Computed values

When a (100)-oriented V7Sn surface (I4/mmm) (film 4.3 angstroms in thickness) is calculated with PBEsol, the γ_surf is 2.3 J m-2. We ran r2SCAN+SOC on a (10-11)-oriented BaSi2 surface (P6/mmm) (film 17.3 angstroms in thickness) (remark: doubtful: the reference from which the result counts may be unsound) and found that its γ_surf is 0.3 J m-2. When the (100) surface of Ni6SnSe2 (I4mm) (7.3 Å film) is calculated with r2SCAN+rVV10 (remark: doubtful: it includes the strain energy of another functional's geometry), the γ_surf is 1.5 J m-2. We ran PET-OMat-S (machine-learned potential) on a (10-10)-oriented Sc4Ag2InAl surface (R-3m) (film 7.0 angstroms in thickness) and found that its γ_surf is 1.2 J m-2. We ran LDA on a (100)-oriented Pd4AuSn surface (C2/m) (film 12.5 angstroms in thickness) (remark: doubtful: it includes the strain energy of another functional's geometry) and found that its γ_surf is 1.9 J m-2. When a (100)-oriented ZrFeNiSi2 surface (I-4m2) (film 3.7 angstroms in thickness) is calculated with r2SCAN, the γ_surf is 2.3 J m-2. When a (100)-oriented SrScPt2Zn surface (I-4m2) (film 8.3 angstroms in thickness) is calculated with PET-MAD-S 1.6 (machine-learned potential), the γ_surf is 1.1 J m-2. When a (001)-oriented SrMgGe surface (Pnma) (film 12.7 angstroms in thickness) is calculated with r2SCAN+D3(BJ), the γ_surf is 0.9 J m-2. When the (110) surface of Mn2CoAl (P4mm) (6.0 Å film) is calculated with HSE06 (remark: doubtful: it includes the strain energy of another functional's geometry), the γ_surf is 1.3 J m-2. When a (11-20)-oriented PdAu2 surface (R-3m) (film 4.3 angstroms in thickness) is calculated with EAM (force field), the γ_surf is 1.3 J m-2. When a (100)-oriented TiRhCu2 surface (I4/mmm) (film 3.6 angstroms in thickness) is calculated with rMS-RPBEl (remark: doubtful: it includes the strain energy of another functional's geometry), the γ_surf is 2.0 J m-2. When a (100)-oriented BaSF surface (C2/m) (film 8.8 angstroms in thickness) is calculated with SevenNet-0 (machine-learned potential), the γ_surf is 0.5 J m-2. When a (11-20)-oriented InGa4AsSb4 surface (R3m) (film 6.5 angstroms in thickness) is calculated with PET-OMat-S (machine-learned potential), the γ_surf is 0.4 J m-2. We ran HSE03 on a (110)-oriented CoNiAs surface (F-43m) (film 9.5 angstroms in thickness) (remark: doubtful: it includes the strain energy of another functional's geometry) and found that its γ_surf is 1.3 J m-2. We ran r2SCAN+SOC on a (100)-oriented Ti3GaN surface (P4/mbm) (film 5.7 angstroms in thickness) (remark: doubtful: it includes the strain energy of another functional's geometry) and found that its γ_surf is 2.2 J m-2. When a (10-10)-oriented β-Ge3N4 surface (film 13.9 angstroms in thickness) is calculated with LAK (remark: doubtful: it includes the strain energy of another functional's geometry), the γ_surf is 2.0 J m-2.